Computed values

Ni2PdTi in P4/mmm; MACE-MPA-0 (machine-learned potential); energy of mixing from TiPd3 and TiNi3 in the Pm-3m structure 45.48 meV/atom